When an adlayer of dmap on Al/Cu-terminated θ-CuAl2(101) (1.88 nm² cell, dmap: 1-dimethylamino-2-propoxide) is calculated with r2SCAN+rVV10//rev-vdW-DF2 (remark: not checked against measurements; the surface itself rearranges; a forced packing, past saturation), the mean formation energy per adsorbate (4.8 per nm², against CH4(g), H2O(g), NH3(g) and H2(g)) is 4.08 eV.
We ran RPBE//rev-vdW-DF2 on an adlayer of EtCp on Al-terminated NiAl(100) (slab cell with a surface area of 1.49 nm²) (remark: not checked against measurements; a forced packing, past saturation) and found that its mean formation energy per adsorbate (5.4 per nm², against CH4(g) and H2(g)) is 9.30 eV.
We ran rev-vdW-DF2 on an adlayer of SiCl on Si/Ti-terminated Ti5Si3(0001) (1.44 nm² cell) (remark: not checked against measurements; the program warned about an electronic state) and found that its mean formation energy per adsorbate (0.7 per nm², against SiH4(g), HCl(g) and H2(g)) is -1.83 eV, its mean formation energy per adsorbate (2.1 per nm², against SiH4(g), HCl(g) and H2(g)) is -1.85 eV and its mean formation energy per adsorbate (11.1 per nm², against SiH4(g), HCl(g) and H2(g)) is -1.17 eV.
We ran rev-vdW-DF2 on adsorbed CH3CH(CH2)CH3 on Al/Cu-terminated η2-CuAl(001), axes b < c < a (slab cell with a surface area of 1.23 nm²) (remark: not checked against measurements) and found that its mean formation energy per adsorbate (0.8 per nm², against CH4(g) and H2(g)) is 1.69 eV, its mean formation energy per adsorbate (1.6 per nm², against CH4(g) and H2(g)) is 1.69 eV, its mean formation energy per adsorbate (2.4 per nm², against CH4(g) and H2(g)) is 1.72 eV, its mean formation energy per adsorbate (3.2 per nm², against CH4(g) and H2(g)) is 1.74 eV, its mean formation energy per adsorbate (4.1 per nm², against CH4(g) and H2(g)) is 1.85 eV and its mean formation energy per adsorbate (4.9 per nm², against CH4(g) and H2(g)) is 2.13 eV.
We ran r2SCAN+rVV10//rev-vdW-DF2 on SiCl(ads) on Rh(100) (slab cell with a surface area of 1.16 nm²) and found that its mean formation energy per adsorbate (0.9 per nm², against SiH4(g), HCl(g) and H2(g)) is -3.85 eV, its mean formation energy per adsorbate (6.9 per nm², against SiH4(g), HCl(g) and H2(g)) is -4.00 eV, its mean formation energy per adsorbate (7.7 per nm², against SiH4(g), HCl(g) and H2(g)) is -3.84 eV, its mean formation energy per adsorbate (8.6 per nm², against SiH4(g), HCl(g) and H2(g)) is -3.70 eV and its mean formation energy per adsorbate (10.3 per nm², against SiH4(g), HCl(g) and H2(g)) is -3.40 eV.
When an adlayer of atomic C on Al-terminated D023-ZrAl3(110) (slab cell with a surface area of 1.47 nm²) is calculated with RPBE//rev-vdW-DF2 (remark: not checked against measurements), the mean formation energy per adsorbate (0.7 per nm², against CH4(g) and H2(g)) is 2.42 eV.
We ran rev-vdW-DF2 on adsorbed layer of Cl atoms on Al-terminated Ni2Al3(10-11) (slab cell with a surface area of 1.21 nm²) (remark: not checked against measurements; the surface itself rearranges; at best metastable in rev-vdW-DF2; may be far too high, as forms that rebuild the surface were set aside) and found that its mean formation energy per adsorbate (12.4 per nm², against Cl2(g)) is -1.95 eV.
When surface-bound N(CH3)2 on the mixed Al/Ru-terminated (110) plane of RuAl (slab cell with a surface area of 1.01 nm²) is calculated with optB88-vdW//rev-vdW-DF2 (remark: not checked against measurements; the surface itself rearranges; a forced packing, past saturation), the mean formation energy per adsorbate (6.9 per nm², against CH4(g), NH3(g) and H2(g)) is 2.42 eV.